- Fe3Ga2SiGe3 in Cmcm: DFT-PBEsol near-Fermi-level density of states (DOS, window half-width ≈ 0.4 eV) 0.443 states/eV per atom, ΔH_mix relative to Fe3Ga2Si4 (Cmcm) and Fe3Ga2Ge4 (Cmcm) 2.099 meV atom⁻¹
- tantalum aluminum silicide (Ta4AlSi) in I422, (100) surface, film thickness 9.3 Å: SOGGA near-Fermi-level density of states (DOS, window half-width ≈ 0.2 eV) 0.854 states/eV per atom
- strontium zinc oxide (Sr2Zn3O5), (010)-oriented slab, approximately 8 Å thick, indexed in the ordered unit cell, with Mg on the outermost Zn sites: hybrid DFT (HSE06) conduction band minimum below the vacuum level 1.92 eV
- intermetallic MgCrIn5 in P4/mmm: DFT-PBEsol near-Fermi-level density of states (DOS, window half-width ≈ 0.4 eV) 0.484 states/eV per atom, maximum local spin moment 3.260 Bohr magnetons
- chromium nickel sulfide (Cr5NiS8) in P-1, (100) surface, film thickness 10.1 Å: hybrid DFT (HSE06) (remark: not the ground state) magnetic moment 0.86 Bohr magnetons per atom
- AsSeCl in P21/m, sheet, 2 layers: HSEsol ionization energy 6.45 eV
- mercury zinc telluride (HgZn4Te5) in I-4m2, As substitutional on Te (As_{Te}) (site 1 of 3), substituted fraction x = 1/25: hybrid DFT (HSE06) (remark: doubtful: a missing or small moment may come from starting with too little spin, or none) ΔE_sub 1.69 eV
- strontium calcium chromium oxide (SrCaCr2O8) in I-4m2, neutral vacancy on the Cr sublattice (V_{Cr}) (site 2 of 2), 36-site supercell, all Δμ = 0 relative to the elemental phases: optPBE-vdW (remark: doubtful: it includes the strain energy of another functional's geometry) defect formation enthalpy ΔHf 14.77 eV
- Mg3HfNi4 in P4/mmm, (110) surface, 10.9 Å film: DFT (r2SCAN) electron work function 4.08 eV
- Au4Ag3In2 in C2/m, (100) surface, 8.8 Å film: DFT (LDA) (remark: doubtful: it includes the strain energy of another functional's geometry) γ_surf 1.12 J/m²
- tantalum vanadium silicide (Ta3V3Si2) in R32: MS1 average volume per atom 14.7 Å3/atom
- intermetallic SrLaAu3(001) in Cmcm, film thickness 4.6 Å: HSEsol near-Fermi-level density of states (DOS, window half-width ≈ 0.2 eV) 0.516 states/eV per atom
- intermetallic WRh2Cu(100) in I4/mmm, film thickness 9.6 Å: DFT (r2SCAN) mean nearest-neighbour (NN) spacing 2.578 Å, extent of the slab's atomic coordinates along the surface normal 7.818 Å, minimum distance between any two atoms 2.517 Å
- Sr2IrN2 in I4/mmm: vdW-DF-cx near-Fermi-level density of states (DOS, window half-width ≈ 0.2 eV) 0.666 states/eV per atom
- hafnium titanium carbide (Hf7TiC8) in P4/mmm, B substitutional on C (B_{C}) (site 1 of 4), substituted fraction x = 1/16: hybrid DFT (HSE06) near-Fermi-level density of states (DOS, window half-width ≈ 0.4 eV) 0.128 states/eV per atom
- lanthanum silver aluminum germanide (La3AgAl3Ge2) in P-62m, (10-10) surface, film thickness 12.6 Å: DFT (r2SCAN) near-Fermi-level density of states (DOS, window half-width ≈ 0.2 eV) 0.417 states/eV per atom
- intermetallic IrCo4Cu3Al8 in Pmm2, Pd substitutional on Cu (Pd_{Cu}) (next to 8 Al, 5 Cu and 1 Ir), substituted fraction x = 1/6: DFT (r2SCAN) (remark: doubtful) ΔE_sub -1.27 eV
- titanium platinum nickel silicide (Ti3Pt2NiSi3) in Imm2, neutral vacancy on the Pt sublattice (V_{Pt}), 36-atom supercell: DFT (r2SCAN) calculated largest spacing between adjacent energy levels near the Fermi level 0.540 eV, calculated highest occupied to lowest unoccupied eigenvalue gap 0.540 eV
- strontium gallium aluminum selenide (SrGaAlSe4) in P4/nbm, (101) surface, film thickness 7.2 Å: PBEsol+D3 (remark: doubtful: it includes the strain energy of another functional's geometry) γ_surf 0.82 J/m²
- scandium indium nitride (ScInN2) in C2/c, neutral N interstitial (N_{i}), 32-site supercell, all Δμ = 0 relative to the elemental phases: DFT-PBEsol defect formation enthalpy ΔHf 3.40 eV
- VMoF6 in R-3, neutral Mo-on-V antisite, 32-atom cell, from the pure elements: hybrid DFT (HSE06) (remark: doubtful: two programs disagree under PBEsol) defect formation enthalpy ΔHf 3.50 eV
- As1 In5 P4(11-20) in R-3m, film thickness 5.8 Å: r2SCAN+SOC calculated electronic band gap 0.00 eV
- gallium sulfide (GaS) in C2/m, neutral vacancy on the S sublattice (V_{S}) (site 3 of 3), 36-atom supercell: DD-RSH-CAM calculated largest spacing between adjacent energy levels near the Fermi level 2.445 eV, calculated highest occupied to lowest unoccupied eigenvalue gap 2.445 eV [experiment: undoped GaS (phase not stated): band gap 2.5 eV (indirect, bulk)]
- intermetallic BaCaZn(110) in P4/nmm, film thickness 8.1 Å: DFT-PBEsol electron work function 2.67 eV
- intermetallic Mg4PdPtCu6 in R-3m: DFT (r2SCAN) E_form -0.33 eV per atom
- intermetallic YNi2Al2 in I4/mmm, neutral Al interstitial (Al_{i}), 30-site supercell, all Δμ = 0 relative to the elemental phases: MS-PBEl (remark: doubtful: it includes the strain energy of another functional's geometry) defect formation enthalpy ΔHf 2.23 eV
- intermetallic AuAg4Ga in Amm2, neutral antisite Au on the Ga sublattice (Au_{Ga}), 36-atom supercell: DFT-PBEsol near-Fermi-level density of states (DOS, window half-width ≈ 0.4 eV) 0.269 states/eV per atom
- B4 N3 P1 in Imm2: hybrid DFT (HSE06) (remark: doubtful: it includes the strain energy of another functional's geometry) ΔH_mix relative to BN (Fmm2) and BP (Fmm2) 309.8 meV atom⁻¹
- intermetallic MgLa2Al7 in P-4m2, Si substitutional on Al (Si_{Al}) (site 2 of 5), substituted fraction x = 1/28: hybrid DFT (HSE06) ΔE_sub 0.55 eV
- As1 C2 Hf4 Te1 in P-6m2: hybrid DFT (HSE06) calculated electronic band gap 0.00 eV
- niobium molybdenum germanide (Nb4MoGe3) in I4/mcm, (101) surface, film thickness 6.8 Å: HISS (remark: doubtful: it includes the strain energy of another functional's geometry) γ_surf 2.20 J/m²
- V in Im-3m, substitutional Ti impurity (Ti_{V}), dopant: Ti, 12.5%: DFT-PBEsol near-Fermi-level density of states (DOS, window half-width ≈ 0.4 eV) 1.701 states/eV per atom